Calculated properties

europium orthochromite (CrEuO<sub>3</sub>) was studied in GGA-PBEsol (remark: not the ground state), where its density of electronic states g(E) within roughly 0.4 eV on either side of the Fermi level equals 1.431 states/eV per atom, its spin polarization around the Fermi energy equals 99.64 % and its highest spin magnetic moment among all atomic sites equals 6.323 Bohr magnetons.
Within optB88-vdW, the Ni_Co defect in Au1 Co2 Te4 in I4₁/amd (1-in-8 replacement) is found to have a density of electronic states g(E) within roughly 0.4 eV on either side of the Fermi level of 0.499 states/eV per atom.
Within r2SCAN+D3(BJ), Ta2NbW3 in Cmmm is found to have a density of electronic states g(E) within roughly 0.4 eV on either side of the Fermi level of 0.734 states/eV per atom.
Neutral interstitial gold in Au<sub>8</sub>Ag<sub>3</sub>Ga<sub>2</sub> intermetallic in Cmmm (calculated in a cell of 26 atoms) was studied in GGA-PBEsol, where its density of electronic states g(E) within roughly 0.4 eV on either side of the Fermi level equals 0.295 states/eV per atom.
Platinum at the copper position in TiWNiCu intermetallic in P4mm (1-in-8 replacement) was studied in r2SCAN+rVV10, where its density of electronic states g(E) within roughly 0.4 eV on either side of the Fermi level equals 0.739 states/eV per atom, its spin polarization around the Fermi energy equals 10.94 % and its highest spin magnetic moment among all atomic sites equals 0.671 Bohr magnetons.
Platinum at the tungsten position in tungsten monoboride in C2/c (1-in-14 replacement) was studied in rev-vdW-DF2, where its density of electronic states g(E) within roughly 0.4 eV on either side of the Fermi level equals 0.378 states/eV per atom.
A neutral La interstitial in LaPtSb in P63mc (24-atom cell) was studied in GGA-PBEsol, where its density of electronic states g(E) within roughly 0.4 eV on either side of the Fermi level equals 0.467 states/eV per atom.
A neutral gallium vacancy (next to 2 Cu and 3 Ga) in SrCuGa<sub>6</sub> intermetallic in P4/mmm (calculated in a cell of 32 atoms) was studied in vdW-DF3-opt2, where its density of electronic states g(E) within roughly 0.4 eV on either side of the Fermi level equals 0.297 states/eV per atom.
Within r²SCAN, neutral interstitial indium in Ca<sub>2</sub>AgIn<sub>5</sub> intermetallic in I4/mmm (calculated in a cell of 32 atoms) is found to have a density of electronic states g(E) within roughly 0.4 eV on either side of the Fermi level of 0.398 states/eV per atom.
Mg<sub>14</sub>GaSn intermetallic in Amm2 was studied in mBEEF, where its density of electronic states g(E) within roughly 0.4 eV on either side of the Fermi level equals 0.356 states/eV per atom.
Within HSE, a neutral Cr-on-Sb antisite in CrPt6Sb in P4/mmm (32-atom cell) is found to have a density of electronic states g(E) within roughly 0.4 eV on either side of the Fermi level of 0.445 states/eV per atom, a spin polarization around the Fermi energy of 6.08 %, a total spin magnetic moment of the cell of 22.43 Bohr magnetons and a highest spin magnetic moment among all atomic sites of 3.402 Bohr magnetons.
A neutral Hf vacancy (site 1 of 2) in Hf4AuZnC2 in P-6m2 (32-atom cell) was studied in GGA-PBEsol, where its density of electronic states g(E) within roughly 0.4 eV on either side of the Fermi level equals 0.601 states/eV per atom.
Neutral tungsten on the nickel site in WNi<sub>2</sub> intermetallic in P6/mmm (calculated in a cell of 36 atoms) was studied in HISS (remark: doubtful), where its density of electronic states g(E) within roughly 0.4 eV on either side of the Fermi level equals 0.525 states/eV per atom.
Within GGA-PBEsol, neutral molybdenum on the titanium site (next to 11 Mo and 3 Ti) in Ti<sub>3</sub>Mo<sub>13</sub> intermetallic in Amm2 (calculated in a cell of 32 atoms) is found to have a density of electronic states g(E) within roughly 0.4 eV on either side of the Fermi level of 0.587 states/eV per atom.
Within HSE, a neutral Rh-on-Pt antisite in Sr2Rh3Pt in R-3m (24-atom cell) is found to have a density of electronic states g(E) within roughly 0.4 eV on either side of the Fermi level of 0.560 states/eV per atom.
Neutral germanium on the tin site in barium tin germanide (BaSn<sub>2</sub>Ge<sub>2</sub>) in I4/mmm (calculated in a cell of 25 atoms) was studied in r2SCAN+SOC, where its density of electronic states g(E) within roughly 0.4 eV on either side of the Fermi level equals 0.364 states/eV per atom.